DFT results

BaCaHfO6Ti [#82] by PW91 (remark: doubtful) => hole mass (harmonic mean over directions) 1.239 m_e
Ge3Si3N8 [P31c], +3% biaxial strain in the (0001) plane, other dimensions held by DFT (PBEsol) (remark: doubtful) => hole mass (harmonic mean over directions) 1.320 m_e